BeCu2GeSeS3 (Cm) by GGA-PBEsol => bulk modulus B 86 GPa
LaIr5Al2 (I4/mmm) by HSE06 => lowest zone-center optical phonon frequency (negative if imaginary) 71.42 cm^-1